Computed values

[r2SCAN+rVV10] defect chalcopyrite zinc selenogallate: ΔEf = -0.8 eV atom⁻¹
[r2SCAN+rVV10] InGaSe2 (space group R3m): exfoliation energy = 15.1 meV/Å^2
[HSE] NaAgO2 (space group C2/m, no. 12): calculated smallest direct band-gap energy Eg,dir = 2.78 eV, mass per unit volume = 5.13 g/cm3, energy above the convex hull of competing phases = 54 meV per atom
[r2SCAN+rVV10] BaPtP2 (space group Cmcm, no. 63): total magnetic moment per atom = 0.0 μ_B/atom
[r2SCAN+rVV10] MgAgAs (space group F-43m): total magnetic moment per atom = 0.0 μ_B/atom
[r²SCAN] Y2PSe (space group R-3m, no. 166): r2SCAN resistivity of a square wire of width 8 nm at 300 K = 36.4 micro-ohm cm, phonon-limited resistivity–density product at 300 K = 93.0 μΩ cm g/cm³
[the Wannier-Mott model (on r2SCAN's masses and permittivity)] Sn3Se2Br2 (space group R-3m, no. 166): a_exc (Wannier-Mott) = 46.1 angstrom, exciton binding energy in the hydrogenic Wannier model = 0.013 eV
[r²SCAN] Nb9S (space group Amm2, no. 38): spin polarization of the current (negative for minority spin) = 0.0 %, ωp,min over all directions = 1.89 eV, intraband plasma frequency maximised over crystal directions = 5.89 eV, ρ0λ = 8.6 10⁻¹⁶ Ω m², lowest principal value of the ρλ tensor = 5.9 10⁻¹⁶ Ω m², product of bulk resistivity and mean free path along the least favourable axis = 48.4 10⁻¹⁶ Ω m²
[r2SCAN+rVV10] ordered Ba0.5Sr0.5MgS2 (space group Cm, no. 8): mass per unit volume = 3.36 g/cm3, energy above the convex hull of competing phases = 57 meV per atom, cohesive energy Ec = 4.54 eV atom⁻¹
[r²SCAN] antiperovskite Mg3AsN (space group Pm-3m): static dielectric constant = 31
[r²SCAN] LiRh2Sn (space group P6_3/mmc, no. 194): ΔEf = -0.3 eV atom⁻¹
[HSE] 3R-AgScO2 (remark: without LO-TO splitting): top zone-centre optical mode = 643 cm-1
[GGA-PBEsol] Ti2CP (space group P63/mmc): calculated band gap = 0.0 eV
[a learned potential, harmonic, on a structure that the potential relaxed and DFT didn't] Cs2NaIrI6 (space group Fm-3m, no. 225), element: Cs: wavenumber of the lowest-lying q = 0 optical phonon computed with an ML potential (negative for an unstable mode) = -13 cm-1, highest Γ-point phonon frequency without LO-TO splitting (machine-learning potential) = 184 cm-1, lowest vibrational wavenumber among modes that double the unit cell (machine-learned force field, negative when imaginary) = -12 cm-1, imaginary soft-mode frequency from an ML potential (most negative value, 0 if none) = -13 cm-1, maximum phonon frequency (machine-learning potential) = 188 cm-1
[r²SCAN] MgIr4Al3 (space group P4/mmm): ΔEf = -0.9 eV atom⁻¹
[r2SCAN+rVV10] SnGeS2 (space group Pmn21): total magnetic moment per atom = 0.0 μ_B/atom
[r²SCAN] Ti6RuRh (space group Pm-3, no. 200): ΔEf = -0.4 eV atom⁻¹
[r2SCAN, from the Fermi surface] BaTiCuAs2 (space group I-4m2): ⟨ωp⟩ = 2.17 eV
[GGA-PBEsol] BeSb2 (space group P-3m1): electron-phonon-coupling-weighted log-average phonon energy = 13.9 meV, electron–phonon coupling constant times mean square phonon energy = 259 meV²
[harmonic phonons (r2SCAN+U, with PBEsol+U's Born charges)] Li9Cr2F15 (space group C2/m, no. 12): lowest ω_opt(Γ) (r2SCAN+U, < 0 if imaginary) = -56 cm-1, ω_max(Γ) (r2SCAN+U, no LO-TO splitting) = 655 cm-1, minimum phonon frequency over cell-doubling q-points calculated with r2SCAN+U (negative values indicate imaginary modes) = -49 cm-1, r2SCAN+U most negative phonon frequency (0 if no imaginary modes) = -56 cm-1, phonon ω_max (r2SCAN+U) = 669 cm-1
[HSE] LiLuS2 (space group R-3m, no. 166): total magnetic moment per atom = 0.0 μ_B/atom
[HSE06+D3] Bi3TeBr7 (space group R3m, no. 160): ΔEf = -0.7 eV atom⁻¹
[r²SCAN] KAu(IO3)4 (space group C2, no. 5): V/N = 16 Å³ per atom
[r²SCAN] SnSbTe (space group P4/nmm, no. 129): ΔEf = -0.1 eV atom⁻¹
[r²SCAN] monoclinic dilithium carbonate: mass per unit volume = 2.12 g/cm3, energy above the convex hull of competing phases = -230 meV per atom, cohesive energy Ec = 5.24 eV atom⁻¹ [experimental value: density 2.111 g/cm³ (monoclinic)]
[GGA-PBEsol] Ir4ZnB3 (space group Pmmm, no. 47): ΔEf = -0.2 eV atom⁻¹
[r²SCAN] Ta2B2O7(C2O4) (space group Cm, no. 8): ion-clamped dielectric constant = 2.61
[r²SCAN] Ca2IrAl (space group R3m), wavelength: 633, thickness: 10: C* value in CIELAB colour space = 11, α_sol (flat surface) = 41 %, daylight transmission through a film of thickness 10 nm = 33 %, hyperbolic bandwidth = 0.00 eV
[linear response in PBEsol] LiZrRuGe (space group F-43m, no. 216): λe-ph = 0.95
[r²SCAN] perovskite-type YRh3B (remark: the magnetic order is undecided): largest site-resolved magnetic moment = 0.21 μB, μ0M = 0.09 T, Fermi-level spin polarization magnitude = 3 %, ferromagnetic stabilization energy relative to the lowest competing magnetic order = 2 meV per magnetic atom
[HSE] Rb2NaYCl6 (space group Fm-3m, no. 225): calculated band gap = 6.5 eV
[r²SCAN] PdSbSe (space group P213): spin polarization of the current (negative for minority spin) = 0.0 %